With DFT (r2SCAN), we obtain for tetragonal Cd4Ag2Na (I4/mmm) a NN Ag–Ag separation of 2.82 Å, a NN Cd–Cd separation of 2.89 Å and a first-neighbor distance r(Na–Cd) of 3.09 Å.

Calculations on tetragonal GaIr4Ca2Ge3 (P-4m2) with DFT (r2SCAN) yield a L* value of 78, an a* coordinate in CIELAB color space of 4, a b* of 0.00 and a CIELAB chroma C* of 4.